{"compound": "gaseous CB4F6O (SMILES [O+]#C[B-](B(F)F)(B(F)F)B(F)F)", "system": "from the crystal with space group P21/c, 8 formula units per primitive cell", "method": "rev-vdW-DF2", "total dipole moment μ_tot [D]": 1.98, "harmonic wavenumber of the lowest-frequency vibrational mode [cm^-1]": 32, "⟨B–F⟩ [Å]": 1.336, "⟨B–C⟩ [Å]": 1.488, "mean B-B bond length [Å]": 1.706}
{"compound": "amorphous multicomponent oxide with In, Ga and Zn cations in a mole ratio of 10:1:1", "system": "Ga atom (with a share of the trapped electrons; neighbours O at 1.85, 1.90 and 1.94 Å; nearest metal Ga at 2.67 Å; 1.68 Å from the defect) at an O vacancy (charge 0; the missing O was bonded to 2 Ga and 1 Zn; nearest metals Ga at 1.5 Å, Ga at 1.7 Å, Zn at 2.1 Å, Ga at 3.2 Å and In at 3.5 Å)", "method": "LAK ΔSCF on r2SCAN geometries", "remark": "not checked against measurements; a learned potential made the glass; it may ionize in a larger cell", "ΔE_B(Ga 2p) with respect to the pristine-film Ga average [eV]": -0.79}
{"compound": "amorphous indium zinc oxide with an atomic In:Zn ratio of 1:1", "system": "In atom (bonded to 5 O and 1 H; to 5 O without the defect; 2.16 Å from the defect) at interstitial H (charge -1; as H on metal; nearest metals In at 1.9 Å, Zn at 2.0 Å, In at 2.2 Å, In at 3.0 Å and In at 3.4 Å)", "method": "r2SCAN meta-GGA", "remark": "such values missed their lab check, which had only other elements; a learned potential made the glass; usually not the lowest form at this charge; includes a lasting rearrangement of the glass", "C_Q(¹¹⁵In) [MHz]": -189, "quadrupole asymmetry parameter η": 0.31}
{"compound": "aqueous-phase OH⁻ attack cleaving the B–O linkage of a B(OH)2-OSi(OH)3 cluster representing borosilicate glass", "system": "no further explicit waters, etchant at 1 mol/L, associative path", "method": "r2SCAN-D4/SMD//B3LYP-D4", "remark": "this method missed its lab check; with so few waters the separated reactants lie too high, so the etchant seems too reactive", "free energy of the pre-reaction complex with respect to the isolated reactants at 25 °C [kJ mol⁻¹]": -78.2, "Gibbs free energy difference ΔG at 25 °C of transition state 1 (B-O formation accompanied by H transfer) with respect to the sum of the isolated reactants [kJ mol⁻¹]": -35.4, "ΔG(INT) vs. separated reactants (adduct, 25 °C) [kJ mol⁻¹]": -77.5, "ΔG of TS2 vs. separated reactants (B–O cleavage, 25 °C) [kJ mol⁻¹]": -25.5, "Gibbs free energy change from the separated reactants to the product complex at 25 °C [kJ mol⁻¹]": -75.5}